At the DFT (PBEsol) level, In4AlPSb4 in P4mm, No. 99 (at a pressure of 2 GPa) shows a volume of 24.8 Å³/atom.

According to DFT (PBE), TaRu3C4 in Cmmm, No. 65 has a mean density of states in a window of roughly ±0.2 eV centred on E_F of 0.647 states/eV per atom.